- Ba2GdCu3O6 (P4/mmm): r2SCAN+U frequency of the lowest Γ-point optical mode 52 cm^-1
- brunogeierite (Fe₂GeO₄): r2SCAN frequency of the lowest Γ-point optical mode 121 cm^-1
- tetragonal CuCd₂GaTe₄ (I-4, No. 82): r2SCAN+rVV10 frequency of the lowest Γ-point optical mode 40 cm^-1, highest zone-centre phonon wavenumber with the longitudinal-optical (LO) correction 217 cm^-1, reciprocal effective permittivity for polarons (1/ε∞ − 1/ε0) 0.0229
- cubic K₃SbS₄ (I-43m, No. 217): r2SCAN+rVV10 frequency of the lowest Γ-point optical mode 70 cm^-1, highest zone-centre phonon wavenumber with the longitudinal-optical (LO) correction 378 cm^-1, average polar-mode frequency ⟨ω⟩ 93 cm^-1
- orthorhombic YNi₂Ga₅ (Immm, No. 71): PBEsol frequency of the lowest Γ-point optical mode 58 cm^-1, highest Γ-point phonon frequency without LO–TO splitting 312 cm^-1, ν(Y) for oscillation in unison with its own images 98.2 cm^-1
- rhombohedral Na₂Pt(OH)₆ (R-3, No. 148): r2SCAN+rVV10 frequency of the lowest Γ-point optical mode 85 cm^-1, highest zone-centre phonon wavenumber with the longitudinal-optical (LO) correction 3672 cm^-1, static dielectric constant perpendicular to the layers 6.28
- tetragonal Ba₃FeMoO₇ (I4mm, No. 107): r2SCAN+U frequency of the lowest Γ-point optical mode 12 cm^-1
- monoclinic Mn₅V₄O₁₂ (C2/c, No. 15): r2SCAN+U frequency of the lowest Γ-point optical mode 85 cm^-1
- monoclinic LiLa₂RuO₆ (P2₁/c, No. 14): r2SCAN frequency of the lowest Γ-point optical mode 75 cm^-1
- monoclinic Cu₂CoSiO₅ (C2/m, No. 12): r2SCAN+U frequency of the lowest Γ-point optical mode 83 cm^-1
- trigonal Zn₃MnS₄ (P3m1, No. 156): r2SCAN+rVV10 frequency of the lowest Γ-point optical mode 51 cm^-1
- Ag2ZnSnS4 (I-42m): r2SCAN+rVV10 frequency of the lowest Γ-point optical mode 41 cm^-1, highest zone-centre phonon wavenumber with the longitudinal-optical (LO) correction 360 cm^-1, largest principal static dielectric constant 10.1